Simulation summary

- La2V2C3 [C2/m, #12]: vdW-DF density of states within about 0.2 eV of the Fermi energy 0.649 states/eV per atom
- Mn2FeNi2CoAl2 [P-4m2]: TM density of states within about 0.2 eV of the Fermi energy 0.409 states/eV per atom, spin polarization P close to the Fermi level 97.67 %, maximum site-projected spin moment 2.970 μB
- Ti3CrB4 [R-3m, #166]: DFT-PBEsol density of states within about 0.2 eV of the Fermi energy 0.404 states/eV per atom
- CuPdAgIn [Pmm2]: DFT (LDA) density of states within about 0.2 eV of the Fermi energy 0.339 states/eV per atom
- HfZrTaS6, atomically thin sheet: AM05 density of states within about 0.2 eV of the Fermi energy 0.313 states/eV per atom
- ordered Ge0.125Si0.875 [R-3m, #166]: DFT-HSE06 density of states within about 0.2 eV of the Fermi energy 0.364 states/eV per atom
- GaBSb2 [R3m]: DFT-r2SCAN density of states within about 0.2 eV of the Fermi energy 0.031 states/eV per atom, Hill shear modulus 47.62 GPa, VRH Young's modulus 116.4 GPa, elastic stiffness c11 133.1 GPa, elastic stiffness c12 35.52 GPa, elastic stiffness c13 31.85 GPa
- V4MnIr5 [P4/mmm, #123]: TPSS density of states within about 0.2 eV of the Fermi energy 1.133 states/eV per atom, spin polarization P close to the Fermi level 6.86 %, maximum site-projected spin moment 2.986 μB
- Y2AgCd [P4/mmm, #123], +3.6% biaxial strain parallel to (001), zero out-of-plane strain: DFT-PBEsol density of states within about 0.2 eV of the Fermi energy 0.975 states/eV per atom, mean carrier speed at the Fermi energy 2.895 10⁵ m/s, strain energy per atom 26.19 meV/atom, mean in-plane normal stress in the tension-positive convention 4.634 GPa
- BaPd3Ni2 [P6/mmm, #191]: DFT-PBEsol density of states within about 0.2 eV of the Fermi energy 1.251 states/eV per atom, Hill shear modulus 50.06 GPa, VRH Young's modulus 132.4 GPa, elastic stiffness c11 169.8 GPa, elastic stiffness c12 86.42 GPa, elastic stiffness c13 100.3 GPa
- GaCu2Ag [P4/mmm, #123]: DFT-HSE06 density of states within about 0.2 eV of the Fermi energy 0.227 states/eV per atom, mean carrier speed at the Fermi energy 13.35 10⁵ m/s, elastic stiffness c11 151.7 GPa, elastic stiffness c12 65.50 GPa, elastic stiffness c13 110.0 GPa, elastic stiffness c33 110.9 GPa
- RuFe3Zn4 [P4/mmm, #123], lattice fixed to that of RuFe3Al4: DFT (LDA) density of states within about 0.2 eV of the Fermi energy 0.955 states/eV per atom, spin polarization P close to the Fermi level -53.49 %, maximum site-projected spin moment 2.012 μB